[ωB97M-V/SMD//B3LYP-D4] second transition state in the aqueous cleavage of the Hf-O bond of Hf(OSiH3)2(OH)-OSiH3 (a cluster model of a silicate of Hf) by H2O2 (keeping its O-O bond), 3 further explicit waters, etchant at 1 mol/L, a path on which the metal first binds the new group; at this point: 2 H transfers: Hf-O Wiberg bond order (bond to the leaving group) = 0.43, IAO partial charge of the central Hf = 1.65 e, IAO-derived partial atomic charge on the O being displaced = -0.93 e